DFT results

## KMgSb (No. 129)
r2SCAN+rVV10 shifted to the HSE06 gap results
refractive index perpendicular to the c axis at 589 nm: 3.25
n (E ∥ c, λ = 589 nm): 3.03

## Ni₅Rh₂Zn (No. 69)
r²SCAN results
colour parameter L*: 86
a*: 1
b* coordinate in CIELAB colour space: 2
CIELAB chroma C*: 3

## LaCu₃Au₂ (No. 191)
r²SCAN results
plasma frequency: 5.26 eV
r.m.s. Fermi speed: 6.23 ×10⁵ m/s
ρ·λ: 11.7 ×10⁻¹⁶ Ω m²
ω_p,min: 4.55 eV
largest principal plasma frequency: 6.45 eV
ρ × λ (best axis): 8.59 ×10⁻¹⁶ Ω m²

## BaAgAs (No. 194)
r2SCAN+SOC results
SOC-induced valence-band spin splitting: 0.00 meV
valence-band spin-splitting coefficient α: 0.00 eV Å
conduction-band spin splitting Δ_c: 0.00 meV
CB spin-splitting coefficient α: 0.00 eV Å

## Ba₂AgIn₃Al₄ (No. 115)
r²SCAN results
Ag–Al nearest-neighbor distance: 2.77 Å
In–Al nearest-neighbor distance: 2.77 Å
Ba–In nearest-neighbor distance: 3.59 Å

## TiSn4O10 (P-1)
r2SCAN shifted to the HSE06 gap results
index of refraction at 45° to the a-axis for a wavelength of 589 nm: 2.03
n (λ = 589 nm, E along another direction 45° from a): 2.06
n at 589 nm along the indicatrix axis 45° from the crystallographic c axis: 2.16

## GeAs₄Te₇ (No. 164)
r2SCAN+rVV10 results
splitting of the top two valence bands: 0.23 eV

## Tl₃CdMn₂Cl₉ (No. 164)
r2SCAN+U+rVV10 shifted to the HSE06 gap results
static refractive index n(0): 1.96
optical dielectric constant: 3.84
refractive index n (λ = 589 nm): 2.01
Δn (long-wavelength limit): 0.000
birefringence (λ = 589 nm): 0.000
constringence: 28

## Zr₅ZnAl₄ (No. 123)
r²SCAN results
average interband contribution to Im(ε) in the 800–2500 nm range: 28

## Mn₆Ni₁₆P₇ (No. 225)
r²SCAN results
bulk elastic modulus: 196 GPa

## CoPdRh₂O₆ (No. 65)
r2SCAN+U results
oxygen 2p occupation number per atom: 4.9
occupied O 2p band center relative to the Fermi level: -4.26 eV

## La₆P₃TeSe₂ (No. 12)
r2SCAN+rVV10 results
calculated band gap E_g: 0.00 eV

## InF₃ (No. 62)
r²SCAN results
bulk elastic modulus: 18 GPa

## La₆Mg₂ON (No. 225)
r2SCAN+rVV10 results
interband ε_2 at 3 eV: 5.5
interband ε_2 at 5 eV: 3.9

## AlCm₃S₆ (No. 36)
r²SCAN results
Al–S nearest-neighbor distance: 2.25 Å
Cm–S nearest-neighbor distance: 2.72 Å

## Ce₂Sb (No. 139)
r2SCAN+rVV10 results
smallest cerium–cerium separation d_min: 3.17 Å
Ce–Sb nearest-neighbor distance: 3.27 Å

## Cs₂YbBr₄ (No. 139)
r2SCAN+rVV10 results
conduction-band effective mass parallel to the ab plane: 0.36 m_0
electron effective mass along c: 0.39 m_0

## NbV₂Co₉ (No. 123)
r²SCAN results
N_4d(E_F) of Nb in states/(eV·Nb atom): 0.099
N_3d(E_F) of V in states/(eV·V atom): 0.22
N_3d(E_F) of Co in states/(eV·Co atom): 0.65

## K₄CaNp₃O₁₂ (No. 229)
r²SCAN results
second-order elastic constant C11: 223 GPa
second-order elastic constant C12: 47.7 GPa
second-order elastic constant C44: 42.1 GPa

## NaTl₂NpBr₆ (No. 14)
r2SCAN+U results
Np–Br nearest-neighbor distance: 2.90 Å
Na–Br nearest-neighbor distance: 2.93 Å
Tl–Br nearest-neighbor distance: 3.30 Å

## HfTi₂Mn (No. 71)
r²SCAN results
remark: metallic, and in good metals electrons carry most of the heat
ratio of bulk modulus to shear modulus: 1.91
longitudinal sound velocity: 5.36 km/s
shear sound velocity: 2.98 km/s
average sound velocity: 3.31 km/s
θ_D: 388 K
minimum lattice contribution to the thermal conductivity: 0.97 W m⁻¹ K⁻¹

## CaMg₁₄CrO₁₆ (No. 47)
r2SCAN+U results
Cr–O nearest-neighbor distance: 2.01 Å
Mg–O nearest-neighbor distance: 2.02 Å
Ca–O nearest-neighbor distance: 2.14 Å

## scheelite TmVO₄
r²SCAN results
mean Tm Bader volume: 11.7 Å^3
mean V Bader volume: 6.8 Å^3
mean O Bader volume: 12.4 Å^3

## C₁₆H₂₀S₂ (No. 20)
r2SCAN+rVV10 results
carbon 2p occupation number per atom: 3.1
mean energy of the filled carbon 2p states measured from the valence band edge: -5.83 eV
hydrogen 1s occupation number per atom: 0.7
mean energy of the filled hydrogen 1s states measured from the valence band edge: -5.87 eV
sulfur 3p occupation number per atom: 4.1
mean energy of the filled sulfur 3p states measured from the valence band edge: -3.91 eV